DFT results

Task: estimate the HSE06 result for neutral interstitial H (H_i) in B2 CaPd (32-atom cell).
Answer: density of states within about 0.4 eV of the Fermi level 0.308 states/eV per atom

Task: estimate the MS0 result for W substituting for Mo (WMo) (next to 4 S and 2 Se) in Mo3ReS4Se4 (space group Imm2) (1 in 6) (remark: doubtful: the average over energy may be far from the value at the Fermi level itself, and can even change the other way).
Answer: density of states within about 0.4 eV of the Fermi level 0.230 states/eV per atom

Task: estimate the OFR2 result for a neutral Ce vacancy in CeO (space group Fm-3m) (32-atom cell, Ce-rich) (remark: doubtful: it includes the strain energy of another functional's geometry).
Answer: formation energy 2.80 eV

Task: estimate the GGA-PBEsol result for a (100)-oriented slab of LaRhPdP2 (about 8 Å thick (on the ordered crystal's own axes), with Nd for the outermost La).
Answer: work function 4.19 eV